Compound & Space group & Case & Method & Result \\
\hline
Sc3CuAl2 & - & (101) film, about 12 Å thick ({310} on the underlying cubic axes), with Ga for the outermost Al & r2SCAN & average DOS within approximately ±0.2 eV of the Fermi level 0.583 states/eV per atom \\
triclinic W2Se3Te & No. 1 & bismuth atom occupying a selenium lattice site (site 5 of 6), 1 out of 12 & TASK & calculated widest gap in the density of states around E_F 0.924 eV; calculated HOMO-LUMO energy gap ΔE_HL 0.000 eV \\